Within r2SCAN+rVV10, CH3COOH adsorbed on clean MgO(100) (associative (non-dissociative) adsorption at 0.71 nm⁻²) (remark: at best metastable, as a reacted form is lower in r2SCAN+rVV10) is found to have a shortest adsorbate–surface O–Mg distance of 2.17 Å, a largest change in C-O bond length on adsorption of -0.015 Å, a largest C-C bond length change upon adsorption of -0.008 Å and a largest change in C-H bond length on adsorption of 0.004 Å.